We ran PBEsol+DMFT on cubic ordered Fe2CoSn0.25Ge0.75 (space group P-43m, #215) and found that its max. long-lived d moment (PM state) is 2.512 μB and its largest equal-time local magnetic moment of any d shell is 2.720 μB.